At the r²SCAN level, AgMgF₆ in P3̄1c, no. 163 shows a splitting between the top valence band and the next same-spin band of 0.41 eV.

At the r²SCAN level, K2Cu3Zn(PO4)3F in P21/m shows a splitting between the top valence band and the next same-spin band of 0.00 eV.